Within AM05, Ni2RuTaO6 (space group No. 146) is found to have a density of states within about 0.2 eV of the Fermi level of 0.635 states/eV per atom, a spin polarisation near the Fermi level of -72.25 % and a largest spin moment on one atom of 1.337 μB.
Within r2SCAN, Sr2HgSn (space group No. 221) is found to have an energy of formation of -0.67 eV/atom.
Within LDA, GaBP2 (space group No. 156) ((11-20)-plane biaxial strain: +0.8%) is found to have a volume of 15.7 Å³/atom.
Ir3Pt2Al5 (space group No. 123) was studied in r2SCAN, where its density of states within about 0.2 eV of the Fermi level equals 0.232 states/eV per atom.
Within HSE06, ZnAl2GeO6 (space group No. 146) is found to have a volume of 9.1 Å³/atom.
Ru6Cd5P (space group Immm) (at 20 GPa) was studied in PBEsol, where its volume equals 14.1 Å³/atom.
Co3N (space group P6322) (-1.6% biaxial strain in the (10-10) plane) was studied in PBEsol+DMFT, where its largest lasting moment of a d shell in the paramagnet equals 0.490 μB, its largest instantaneous moment of a d shell equals 1.546 μB and its mass enhancement of the quasiparticles equals 1.993.
Within HSE06, Y2Ni2Zn (space group No. 71) ([100]–[010] shear strain: +1.5%) is found to have a calculated band gap of 0.00 eV.
La2Pd3CuGa4 (space group No. 115) (-1.6% uniaxial strain parallel to [100]) was studied in r2SCAN, where its uniaxial stress, positive in tension equals -1.424 GPa.
Ta3MoC4 (space group No. 166) was studied in r2SCAN, where its elastic constant C33 equals 574.8 GPa, its elastic constant C44 equals 256.4 GPa, its Poisson's ratio (Hill average) equals 0.237, its longitudinal speed of sound in a polycrystal equals 6.937 km/s, its transverse speed of sound in a polycrystal equals 4.072 km/s and its elastic Debye temperature equals 605.7 K.
IrCo2PdGa4 (space group R-3m) was studied in GAM, where its net moment equals 0.23 μB/atom.
Within BEEF-vdW, ordered In0.8Al0.2As (space group No. 8) ((100)-plane biaxial strain: +0.75%) (remark: doubtful: the gap is so narrow that the bands may be crossed or inverted) is found to have a calculated smallest direct gap of 0.060 eV.